DFT results

When RhZr2Te6 (space group C2/m) is calculated with DFT-r2SCAN, the theoretical density is 6.27 g/cm³, the formation energy ΔE_cp relative to the most competing phases is 59 meV per atom, the cohesive energy per atom is 4.19 eV/atom and the DOS at the Fermi level is 0.24 per eV per atom.